When Mg at the Ir(111)/TiN(111) coincidence interface with N-terminated TiN (one solute atom per 1.02 nm², matched at 16:13 surface cells, rotated by 13.9°, TiN strained by 0.8% and 0.8%) is calculated with DFT (PBEsol) (remark: not checked against measurements; an idealized interface, with no sites tried inside the TiN), the segregation energy from a substitutional site in bulk Ir (negative if bound) (most stable site) is -1.83 eV.
We ran r2SCAN meta-GGA on Mo at the Σ9 (114)[1-10] symmetric tilt grain boundary in fcc Ir (substituting for Ir 0.8 Å from the boundary plane, one solute atom per 1.25 nm²) (remark: this method missed its lab check) and found that its segregation energy from a substitutional site in bulk Ir (negative if bound) is -0.13 eV.